diamond cubic elemental silicon (Fd-3m, cubic), Sb-vacancy pair (SbSi–VSi), charge 0, spin 1/2, about Cs symmetry, nucleus: Si with 4 Si at 2.35 to 2.36 Å, 3.83 Å from the atom with the most spin, mean of 2 alike; r2SCAN on HSE06 geometries (remark: the ground state is unsure; the isotropic part lacks core polarization); isotropic ²⁹Si hyperfine parameter A_iso -28.5 MHz; axial component b of the ²⁹Si hyperfine tensor (A∥ = a + 2b) -4.62 MHz